Calculated properties

(11-20) Al2NiPtTi2 surface (P-6m2), d_slab = 8.7 Å / GGA-PBEsol / vacuum work function 4.8 eV
(10-10) CaPtSn surface (P-62m), d_slab = 12.7 Å / r2SCAN+SOC / vacuum work function 3.1 eV
(101) La4PdRh surface (P4/mcc), d_slab = 4.7 Å / HSE06 hybrid DFT / vacuum work function 2.7 eV
(100) AuBaMg2Si surface (I4mm), d_slab = 9.1 Å / r2SCAN+rVV10 / vacuum work function 3.2 eV
AuIr2Mg3Y3, (10-10) film, thickness ≈ 13 Å, indices referred to the ordered cell, La substituted for the outermost Y / GGA-PBEsol / vacuum work function 2.5 eV
Zr2PS2 (R-3m), sheet, 2 layers / rVV10 / vacuum work function 5.6 eV
(001) GeNbSc surface (I4/mmm), d_slab = 22.2 Å / WC / vacuum work function 3.0 eV
TaNb3C2 (Pmn21), (100) surface, 9.2 Å film / vdW-DF2 / vacuum work function 4.0 eV
Ti4VGa5 (P4/mmm), (110) surface, 3.9 Å film / r2SCAN meta-GGA / vacuum work function 3.9 eV
HfSe4Ti (C2/m), sheet, number of layers: 1 / DFT-LDA / vacuum work function 5.6 eV
HfP2Y, (11-20) film, thickness ≈ 8 Å, indices referred to the ordered cell, Lu substituted for the outermost Y / r2SCAN meta-GGA / vacuum work function 3.8 eV
(100) AgAlZr2 surface (I4/mmm), d_slab = 6.4 Å / mBEEF / vacuum work function 3.8 eV